Computed values

Within PBE, the (001) face of scheelite-type ZrGeO4 (10.5 Å thin film) is found to have an EA of 3.57 eV.
Within PBE+D3(BJ), a neutral S vacancy (VS) (site 1 of 3) in trigonal WMoS3Te (space group P3m1, no. 156) (simulation box of 24 atoms) is found to have an avg. 1NN radial relaxation around the defect (+ outward, − inward) of -0.010 Å and a maximum atomic displacement in the host lattice of 0.042 Å.
Within HSE06, an atomically thin sheet of tetragonal LiCuBr2 (space group P-4m2, no. 115) (2-layer) is found to have an ionization energy of 6.69 eV.
Within HSE06@PBE, tetragonal ordered Mo0.5W0.5O3 (space group P4mm, no. 99) is found to have a calculated maximum gap around the Fermi energy of 1.793 eV and a calculated ε(lowest unoccupied) − ε(highest occupied) of 1.793 eV.